DFT results

β-Si3N4(0001) surface terminated with 6.0 NH2 and 6.0 NH per nm², band of the free N-H stretch of hydrogen-bonded NH2 bonded to Si (one mode per cell) at the reacting site after the step N-HfCl2(NH2)* + NH3 → N-HfCl(NH2)2* + HCl (earlier: HfCl4 binds at N-H and loses Cl as HCl, then NH3 replaces the grafted group's Cl with NH2, releasing HCl), slab model with a cell area of 1.5 nm²
functional: r2SCAN+rVV10
remark: the product may have lower forms
mean length of the bonds involved in the stretch: 1.012 Å
k∥ (Cartesian, interatomic, along the bond): 41.6 eV/Å²

amorphous InGaZnO4 with a surface OH density of 6.9 nm⁻², band of the antisymmetric Al-C stretch of CH3 bonded to Al (mixed with the skeletal bend at Al bonded to two C and two O; one mode per cell) at the reacting site after the step O-H* + AlMe3 → O-AlMe2* + CH4, slab model with a cell area of 1.2 nm²
functional: r2SCAN+rVV10
remark: one small patch, and a learned potential made the glass; the product may have lower forms
mean length of the bonds involved in the stretch: 1.967 Å
k∥ (Cartesian, interatomic, along the bond): 11.5 eV/Å²
fraction of the band's vibrational character from the assigned motion: 64 %

Q³ α-cristobalite SiO2(101) surface (4.9 SiOH nm⁻²), band of the Si-O stretch of OH bonded to Hf and Si (mixed with the torsion of OH bonded to Si; 2 modes per cell) at the reacting site before the step Hf-O-H* + SiCl4 → Hf-O-SiCl3* + HCl (earlier: HfCl4 binds at O-H and loses Cl as HCl, then H2O replaces the grafted group's Cl with OH, releasing HCl (three times)), slab model with a cell area of 1.6 nm²
functional: r2SCAN+rVV10
mean length of the bonds involved in the stretch: 1.668 Å
k∥ (Cartesian, interatomic, along the bond): 19.9 eV/Å²
fraction of the band's vibrational character from the assigned motion: 47 %

clean Si(001)-2×1, with its top two layers of Ge, band of the Ge-H stretch of GeH bonded to three Ge (one mode per cell) at the reacting site after the step AsH3(g) → AsH2* + H* (at the two atoms of one dimer (bare Ge and bare Ge)), slab model with a cell area of 2.4 nm²
functional: rev-vdW-DF2
remark: the product may have lower forms
mean length of the bonds involved in the stretch: 1.555 Å

hydroxylated m-HfO2(-111) with 2.3 terminal and 2.3 bridging OH groups per nm², band of the symmetric C-F stretch of CF bonded to C and two F (mixed with the skeletal bend at C bonded to C and two O; C-C stretch of C bonded to C and two O; one mode per cell) at the reacting site after the step OH* + CF3COOH → O2CCF3* + H2O, slab model with a cell area of 1.3 nm²
functional: DFT (PBEsol)
remark: the product may have lower forms
mean length of the bonds involved in the stretch: 1.345 Å